First-principles data

compound & system & method & remark & largest change in Co-C bond length on adsorption [Å] & largest change in Co-Co bond length on adsorption [Å] \\
\hline
dicobalt hexacarbonyl tert-butylacetylene adsorbed on bare RuAl(110) & coverage 1.00 × 10¹⁴ cm⁻², molecular state & r²SCAN+rVV10 & partly dissociated, with a bond stretched by over 18%; at best metastable, as a reacted form is lower in r2SCAN+rVV10 & 1.631 & 0.158 \\